Computed values

- amorphous SiO2 with 4.1 OH per 100 Å² of surface, reaction O-H* + Ir(acac)3 → O-Ir(acac)2* + Hacac (Ir(acac)3 = tris(acetylacetonato)iridium) at a full inhibitor layer of (dimethylamino)trimethylsilane (bound by SiMe3(NMe2) + H* → SiC3H9* + C2H7N; 2.8 per nm²), less one molecule per cell,, 1.45 nm² surface unit cell, gas-phase pressure of 10 Pa: transition-state theory on r²SCAN+rVV10 (remark: not checked against measurements; from a constrained structure, not a true saddle; one patch of a glass that a learned potential made; the slab has a lower form; the top may be a constrained point on the way into the layer; with estimated vibrations) log10 of the net rate per site in s⁻¹ at 150 °C, for this reaction in the absence of competing ones -19.6, log10 of the net rate per site in s⁻¹ at 250 °C, for this reaction in the absence of competing ones -16.8, log10 of the net rate per site in s⁻¹ at 350 °C, for this reaction in the absence of competing ones -14.8
- amorphous HfO2 with 6.7 OH per 100 Å² of surface, reaction O-H* + Hf(NMe2)4 → O-Hf(NMe2)3* + HNMe2 (Hf(NMe2)4 = tetrakis(dimethylamido)hafnium) at a full inhibitor layer of pyrrole (bound by pyrrole + OH* → C4H4N* + H2O; 3.3 per nm²), less one molecule per cell,, 1.19 nm² surface unit cell, gas-phase pressure of 10 Pa: transition-state theory on HSE06-D3(BJ)//r²SCAN+rVV10 (remark: not checked against measurements; from a constrained structure, not a true saddle; one patch of a glass that a learned potential made; the top may be a constrained point on the way into the layer; with estimated vibrations) log10 of the net rate per site in s⁻¹ at 150 °C, for this reaction in the absence of competing ones 2.5, log10 of the net rate per site in s⁻¹ at 250 °C, for this reaction in the absence of competing ones 1.1, log10 of the net rate per site in s⁻¹ at 350 °C, for this reaction in the absence of competing ones -0.3
- amorphous Si3N4 film surface with NH2 and NH site densities of 4.3 and 4.3 nm⁻², respectively, reaction [C5H8O2]H* + RuO4 → [C5H8O2]ORuO2(OH)* at a full inhibitor layer of pivalic acid (bound by tBuCOOH + NH2* → C5H9O2* + NH3; 3.4 per nm²), 1.16 nm² surface unit cell, gas-phase pressure of 10 Pa: transition-state theory on rev-vdW-DF2//r²SCAN+rVV10 (remark: not checked against measurements; an unconfirmed saddle; its edge-sharing tetrahedra may be unusually reactive; its electronic state is in doubt; one patch of a glass that a learned potential made; the slab has a lower form; with estimated vibrations) log10 of the net rate per site in s⁻¹ at 150 °C, for this reaction in the absence of competing ones -10.4, log10 of the net rate per site in s⁻¹ at 250 °C, for this reaction in the absence of competing ones -8.2, log10 of the net rate per site in s⁻¹ at 350 °C, for this reaction in the absence of competing ones -7.0
- bare Ru(0001), reaction Hf(NEtMe)4 → C12H31HfN4* + H* (by C-H scission; Hf(NEtMe)4 = tetrakis(ethylmethylamido)hafnium) at a full inhibitor layer of ethanol (bound by EtOH → C2H5O* + ½ H2; 5.7 per nm²), less one molecule per cell,, 1.57 nm² cell, gas at 10 Pa: transition-state theory on optB88-vdW//r²SCAN+rVV10 (remark: not checked against measurements; assumes that the H is carried off; with estimated vibrations) log10 of the net rate per site in s⁻¹ at 150 °C, for this reaction in the absence of competing ones -5.6, log10 of the net rate per site in s⁻¹ at 250 °C, for this reaction in the absence of competing ones -5.8, log10 of the net rate per site in s⁻¹ at 350 °C, for this reaction in the absence of competing ones -6.0
- clean (110) facet of W, reaction Ta(NtBu)(NMe2)3 → Ta(NtBu)(NMe2)2* + NMe2* (Ta(NtBu)(NMe2)3 = (tert-butylimido)tris(dimethylamido)tantalum) at a full inhibitor layer of butanethiol (bound by BuSH → C4H9* + S* + ½ H2; 2.7 per nm²), 1.48 nm² surface unit cell, gas-phase pressure of 10 Pa: transition-state theory on optB88-vdW//r²SCAN+rVV10 (remark: not checked against measurements; the inhibitors move aside, over an unknown barrier; the product can fall back, so it assumes a further step that takes 1 s; with estimated vibrations) log10 of the net rate per site in s⁻¹ at 150 °C, for this reaction in the absence of competing ones -7.9, log10 of the net rate per site in s⁻¹ at 250 °C, for this reaction in the absence of competing ones -10.1, log10 of the net rate per site in s⁻¹ at 350 °C, for this reaction in the absence of competing ones -11.5
- a-Al2O3 substrate with 7.2 OH per nm² after the Ru(DMBD)(CO)3 precursor has reacted to give surface-bound Ru(DMBD)(CO)2 and free CO, reaction Ru(dmbd)(CO)2* + H2 → Ru(dmbd)(CO)2(H2) (which leaves the surface), 1.11 nm² surface unit cell, gas-phase pressure of 10 Pa: transition-state theory on optB88-vdW//r²SCAN+rVV10 (remark: not checked against measurements; one patch of a glass that a learned potential made; the slab has a lower form) log10 of the net rate per site in s⁻¹ at 150 °C, for this reaction in the absence of competing ones -4.2, log10 of the net rate per site in s⁻¹ at 250 °C, for this reaction in the absence of competing ones -2.3, log10 of the net rate per site in s⁻¹ at 350 °C, for this reaction in the absence of competing ones -1.1, log10 of the net rate per site in s⁻¹ at 450 °C, for this reaction in the absence of competing ones -0.4
- bare Cu(111), reaction [C4H10O3P]* + MoCl5 → Cl* + [C4H10O3P]MoCl4* at a full inhibitor layer of butylphosphonic acid (bound by BuPO3H2 → PC4H10O3* + ½ H2; 5.4 per nm²), less one molecule per cell,, 1.48 nm² cell, gas at 10 Pa: transition-state theory on optB88-vdW//r²SCAN+rVV10 (remark: not checked against measurements; each molecule is taken to wait as the bound ion; from a constrained structure, not a true saddle; the adsorbed precursor is ionized, so this holds only at about one per cell; the product can fall back, so it assumes a further step that takes 1 s; the reference layer relaxed to a lower form; the top may be a constrained point on the way into the layer; with estimated vibrations) log10 of the net rate per site in s⁻¹ at 250 °C, for this reaction in the absence of competing ones -11.7, log10 of the net rate per site in s⁻¹ at 400 °C, for this reaction in the absence of competing ones -12.1, log10 of the net rate per site in s⁻¹ at 550 °C, for this reaction in the absence of competing ones -12.3